{"compound": "S diffusion along the Σ19 (331)[1-10] symmetric tilt grain boundary in fcc Cu", "method": "r2SCAN", "remark": "this method missed its lab check", "migration energy of the substitutional sulfur–copper vacancy complex along [1-10] [eV]": 0.50, "migration energy of the substitutional sulfur–copper vacancy complex along [11-6] [eV]": 0.59, "E_m(S_i) along [1-10], interstitial or interstitialcy [eV]": 0.47, "E_m(S_i) along [11-6], interstitial or interstitialcy [eV]": 1.27}
{"compound": "S diffusion along the coincidence interface of Cu(111) with bcc Ta(110)", "system": "CSL-type match of 14:10 surface cells, in-plane rotation 10.2°, Ta strain 3.1% and -2.7%", "method": "RPBE", "remark": "the same calculation in r2SCAN missed its lab check; an idealized interface", "migration energy of the substitutional sulfur–copper vacancy complex along [-101] [eV]": 1.43, "migration energy of the substitutional sulfur–copper vacancy complex along [1-21] [eV]": 1.43, "E_m(S_i) along [-101], interstitial or interstitialcy [eV]": 1.82, "E_m(S_i) along [1-21], interstitial or interstitialcy [eV]": 1.82}